Computed values

compound  space group  method  lattice parameter a [Å]  lattice parameter b [Å]  cell parameter along the c axis [Å]
monoclinic ordered Ge$_{0.125}$Si$_{0.875}$  Pm  r2SCAN meta-GGA  6.365  3.847  6.663